Computed values

Compound; Space group; Method; Orbital moments (spins along [−0.01 0 1], V) [μB]
VCr4Ga; C2/m; r²SCAN+SOC; -0.018